First-principles data

crystal; system; functional; remark; atom-projected weight of Ce at the conduction band edge EC [%]; CBM spin splitting (minority − majority) [eV]
cerium-doped α-Ga2O3 (R-3c), 3.12% Ga-site substitution, 1.3×10²¹ cm⁻³; without spin-orbit coupling, periodic arrangement of neutral dopant atoms, undoped bulk r2SCAN cell dimensions; TASK on r²SCAN geometries; "not checked against measurements; dopant states pin the Fermi level, so the carrier count is an estimate"; 1.1; 0.009